Calculated properties

Task: estimate the PBEsol on HSE06 geometries result for Be on Al's site in α-Al2O3 (space group R-3c) (charge +2, spin 3/2, about C3 symmetry, nucleus: Al with 6 O at 1.83 to 2.00 Å, 1.9 Å from the atom with the most spin, mean of 3 alike) (remark: the isotropic part lacks core polarization).
Answer: isotropic ²⁷Al HFCC -6.54 MHz and b(²⁷Al) = (A$_{∥}$ − A$_{iso}$)/2 0.35 MHz

Task: estimate the r2SCAN on HSE06 geometries result for a defect pair of a zirconium substitutional on aluminum and a zirconium substitutional on aluminum (ZrAl–ZrAl) in wurtzite aluminum nitride (space group No. 186) (charge -1, spin 1/2, about Cs symmetry, nucleus: Al with 4 N at 1.83 to 1.90 Å, 3.25 Å from the atom with the most spin, mean of 2 alike) (remark: the isotropic part lacks core polarization).
Answer: isotropic ²⁷Al HFCC 20.8 MHz and b(²⁷Al) = (A$_{∥}$ − A$_{iso}$)/2 1.25 MHz

Q: What does HSE06 hybrid DFT give for Al on Hf's site next to Ti on Hf's site in HfZrO4 (space group Pc) (polar orthorhombic phase, Hf and Zr in alternate (001) planes, charge -2, spin 1/2, about C1 symmetry, nucleus: Al with 6 O at 1.89 to 2.10 Å, part of the defect, 3.61 Å from the atom with the most spin) (remark: the isotropic part lacks core polarization)?
A: The isotropic ²⁷Al HFCC is 0.39 MHz and the b(²⁷Al) = (A$_{∥}$ − A$_{iso}$)/2 is 0.45 MHz.